Simulation summary

BN(0001) (P6₃/mmc)/MnPS₃(001) (C2/m) junction, coincidence cell 2 | r2SCAN+rVV10 | work of separation 0.289 J/m² | shortest distance across 3.25 Å | interface dipole -0.0989 eV
Ir(111) (Fm3̄m)/CaI₂(0001) (P3̄m1) interface | r2SCAN+rVV10 with HSE06 band edges (remark: this method failed a lab check: a barrier's change between two metals on one substrate) | electron barrier 2.14 eV | hole barrier 2.13 eV
2H-CuGaO₂, partner: Au(111) | a learned potential, on a structure that it relaxed and DFT didn't | work of adhesion to Au(111) by a learned potential, on a structure that it relaxed and DFT didn't 0.60 J/m² | wetting ratio with Au(111) by a learned potential, on a structure that it relaxed and DFT didn't 0.22 | energy of the interface with Au(111) by a learned potential, on a structure that it relaxed and DFT didn't 1.79 J/m²
GaAsO₄(0001) (P3₁21) on top of GaPO₄(0001) (P3₁21), coincidence cell 2 | r2SCAN+rVV10 with HSE06 band edges | valence offset (film less substrate) -0.271 eV | conduction offset (film less substrate) -1.67 eV
BaSb₂O₆(112̄0) (P3̄1m)/Ba₂ZrO₄(001) (I4/mmm) junction | r2SCAN+rVV10 | work of separation 1.04 J/m² | shortest distance across 1.96 Å | interface dipole 2.42 eV
Pm-3m FeCo(110) on Fm-3m ThO2(110) | r2SCAN+rVV10 | shortest distance across 2.09 Å | interface dipole 3.14 eV
SrGeTeO₆(112̄2) (P312)/AgAlTe₂(101) (I4̄2d) junction | r2SCAN+rVV10 | work of separation 1.04 J/m² | shortest distance across 1.73 Å | interface dipole -0.107 eV
KBr(100) (Fm3̄m) on top of CdZnTe₂(001) (P4̄m2) [zincblende (100)], coincidence cell 2 | r2SCAN+rVV10 with HSE06 band edges | valence offset (film less substrate) -2.30 eV | conduction offset (film less substrate) 1.69 eV
ZnO(112̄0) (P6₃mc)/InGaN₂(100) (Pmc2₁) [wurtzite (11-20)] junction, coincidence cell 3 | r2SCAN+rVV10 | work of separation 3.02 J/m² | shortest distance across 1.98 Å | interface dipole 0.675 eV
interface between Nb(110) and SrO-terminated SrTiO₃(001) | r2SCAN+rVV10 with HSE06 band edges | electron barrier 0.0739 eV
Yb(111) (Fm3̄m)/GaSe(0001) (P6̄m2) junction | r2SCAN+rVV10 | shortest distance across 3.01 Å | interface dipole -1.29 eV
P63/mcm Hf5Ge3(10-10) on F-43m AlP(110) | r2SCAN+rVV10 | shortest distance across 2.58 Å | interface dipole -0.878 eV